With PET-OMAD-S (machine-learned potential), we obtain for Zr4Mo in I4/m an energy of formation of -0.03 eV/atom.
With PBEsol+DMFT, we obtain for intermetallic NbNiCo₄ in F-43m, no. 216 (on the lattice of NbRhCo4) a calculated band gap of 0.00 eV.
With HSE06 hybrid DFT, we obtain for HfZr₂C₃ (hafnium zirconium carbide) in P3m1, no. 156 a lattice constant a of 3.577 Å, a lattice constant c of 8.764 Å, a density of 6.787 g/cm³, a mean distance to the nearest neighbour of 2.187 Å, a shortest distance from C to its first shell of neighbours of 2.178 Å and a longest distance from C to its first shell of neighbours of 2.198 Å.
With r2SCAN+D3(BJ), we obtain for CaSnSeO₆ in P312, no. 149 (remark: without LO-TO splitting) a top optical phonon of 687 cm-1.